## amorphous Si₃N₄ with surface densities of 4.3 NH₂ and 4.3 NH per nm², reaction GeH4 → GeH3* + H* (with the H going to the surface's N, opening one of the surface's Si-N bonds), 1.16 nm² periodic slab model
HSE06-D3(BJ)//r2SCAN+rVV10 results
remark: not checked against measurements; its edge-sharing tetrahedra may be unusually reactive; one patch of a glass that a learned potential made; the slab has a lower form
ΔEr for forming the adsorbed products from the non-interacting reactants: -0.13 eV

## amorphous InGaZnO_x (In/Ga/Zn molar ratio 5/1/3), In atom (bonded to 5 O; 3.76 Å from the defect) at interstitial H (charge -1; as H on metal; nearest metals In at 1.8 Å, In at 2.3 Å, In at 2.4 Å, Zn at 2.7 Å and In at 3.4 Å)
DFT-r2SCAN results
remark: not checked against measurements; a learned potential made the glass; usually not the lowest form at this charge; includes a lasting rearrangement of the glass; without the cell's charged background, about 0.2 eV higher per unit of positive charge; with the core hole its sign may differ
initial-state In 1s core-level binding energy shift relative to the In average in the defect-free film: -0.23 eV
In 1s binding energy shift in the initial-state approximation, relative to the same atom without the defect: -0.15 eV